Calculated properties

alpha-calcium | WC | electronic density of states near the Fermi level (within about 0.2 eV) 1.296 states/eV per atom | average v_F 3.709 10⁵ m/s